Computed values

r²SCAN+rVV10 run on Ti(0001)/orthorhombic perovskite-structured SrHfO3(001) stack finished: interface distance d_int = 1.16 Å
r²SCAN+rVV10 run on Pm-3m CsCl(110) on I4/mmm Bi2O2Te(103) finished: work per unit area to separate the interface into two free surfaces = 0.392 J/m2, shortest nearest-neighbor distance across the interface = 3.14 Å, interfacial dipole shift = -0.998 eV
r²SCAN+rVV10 run on orthorhombic aluminum monoxycarbide (Al2CO) in Pna21 finished: modulus of elasticity in shear = 92 GPa, Young's modulus E = 233 GPa
r²SCAN+rVV10 run on Fm-3m Co2MnSn(100)/Fm-3m SrS(100) interface finished: shortest nearest-neighbor distance across the interface = 2.46 Å, interfacial dipole shift = 1.92 eV